r2SCAN meta-GGA gives F in an interstitial site at the commensurate B20 CoSi(001)/TiN(111) interface with Ti termination on the TiN side (most stable solute position, Γ = 1/1.15 atoms/nm², 6:15 interface supercell, twisted by 0°, TiN lattice strained 1.5% and -2.4%) (remark: an idealized interface, with no sites tried inside the TiN; may not be fully relaxed; the host has moments that may be an artifact; the interface was relaxed in a higher electronic state) a solute-to-nearest-Ti distance for the F solute of 1.94 angstrom, a solute-to-nearest-Si distance for the F solute of 2.29 angstrom, a solute-to-nearest-N distance for the F solute of 2.45 angstrom, a Bader charge of solute F of -0.84 e, a Hirshfeld-partitioned magnetic moment of solute F of 0.00 μ_B and a Voronoi cell volume of the F solute of 10.4 Å3.

r2SCAN meta-GGA predicts that fluorine at the coincidence-lattice interface between the (001) faces of Mo and TiN (most stable solute position, Γ = 1/0.79 atoms/nm², 8:9 interface supercell, twisted by 45°, TiN lattice strained -0.7% and -0.7%) (remark: an idealized interface, with no sites tried inside the TiN) has a solute-to-nearest-Ti distance for the F solute of 2.11 angstrom, a solute-to-nearest-Mo distance for the F solute of 2.32 angstrom, a solute-to-nearest-N distance for the F solute of 2.59 angstrom, a Bader charge of solute F of -0.82 e and a Voronoi cell volume of the F solute of 15.7 Å3.

r2SCAN meta-GGA predicts that interstitial F at the coincidence interface of C54 TiSi2(001) with bcc Ta(110) (most stable site, one solute atom per 1.18 nm², matched at 6:15 surface cells, rotated by 10.7°, Ta strained by 1.6% and 0.2%, with a the shortest axis and c the longest) (remark: an idealized interface, with no sites tried inside the Ta) has a solute-to-nearest-Ti distance for the F solute of 2.02 angstrom, a solute-to-nearest-Ta distance for the F solute of 2.32 angstrom, a solute-to-nearest-Si distance for the F solute of 2.47 angstrom, a Bader charge of solute F of -0.86 e and a Voronoi cell volume of the F solute of 12.4 Å3.